Computed values

PbGeBr<sub>2</sub>I<sub>2</sub> (P2/m)
functional: rVV10
electron effective mass m*: 0.34 m_0

yttrium monoxide (001) surface (Fm-3m), 9.6 Å film
functional: SevenNet-0 (machine-learned potential)
surface energy σ: 0.63 J m⁻²

gamma-yttrium pyrosilicate (010) surface, 16.2 Å film
functional: HSE06@PBE
computed band gap: 5.90 eV

CuPt-ordered InAlP2 (R3m), Zn substituting for In, 1 in 7
functional: PBE
substitutional energy: 0.53 eV

TaWGe<sub>4</sub> (100) surface (Cmmm), 7.1 Å film
functional: MACE-MPA-0 (machine-learned potential)
surface energy σ: 1.34 J m⁻²

Hf5ZrN6 (C2/m)
functional: PBEsol
lattice constant a: 16.55 Å
cell length b: 3.179 Å
unit-cell parameter c: 5.514 Å
conventional unit cell angle β: 109.4 °

NiSi<sub>3</sub>P<sub>4</sub> (I-42m), neutral antisite Ni on the P sublattice, 32-atom cell, from the pure elements
functional: MACE-MPA-0 (machine-learned potential)
formation energy: 0.91 eV

SnPt<sub>2</sub>Se<sub>6</sub> (P-3m1), S atom occupying a Se lattice site (site 2 of 3), 1 in 24
functional: optB88-vdW
N(E) within ~0.4 eV of E<sub>F</sub>: 0.183 states/eV per atom